compound	space group	functional	remark	energy of formation [eV per atom]
GaZn3Sr	I4mm	DFT (LDA)	doubtful: it includes the strain energy of another functional's geometry	-0.30